Calculated properties

r²SCAN+rVV10//rev-vdW-DF2 gives Al(N(CH3)2)2I adsorbed on Al-terminated D023-ZrAl3(110) (remark: the same calculation in rev-vdW-DF2 missed its lab check; some starts fell apart, so it may be short-lived) an Ead (negative = bound) of -3.26 eV and a formation energy relative to Al(s), CH₄(g), NH₃(g), HI(g) and H₂(g) of -0.52 eV. HSE06-D3(BJ)//r²SCAN+rVV10 gives the reaction NH3(g) → NH2* + H* (dissociative adsorption; NH2 goes to the Ga atom and H to the N atom) at two bonded surface atoms (bare Ga and bare N) on bare GaN (101̄0) slab subjected to −1.5% in-plane strain (1.28 nm² cell) (remark: r2SCAN+rVV10 missed its lab check on barriers) an activation barrier relative to the adsorbed state of 0.88 eV and a ΔETS with reactants at infinite separation as reference of -0.81 eV.